When Al diffusion along the coincidence interface of Cu(111) with bcc Ta(110) (domain matching at 14:10 surface unit cells, 10.2° twist, Ta carrying strains of 3.1% and -2.7%) is calculated with DFT-PBEsol (remark: the same calculation in r2SCAN missed its lab check; an idealized interface; may depend on the cell's width), the diffusion barrier of the Al_CuV_Cu pair along [-101] is 1.08 eV and the diffusion barrier of the Al_CuV_Cu pair along [1-21] is 1.08 eV.